DFT results

* C40 Al2W: DFT (r2SCAN) ratio of the second-greatest to the greatest of the three principal plasma energies 1, share of sunlight that a flat surface absorbs 49 %, transmittance of daylight through a film 200 nm thick 0.00 %, plasmonic quality −ε1/ε2 at 555 nm 0.08, reflectance at 555 nm 45 %, contrast of the reflectance between polarisations at 555 nm 4 points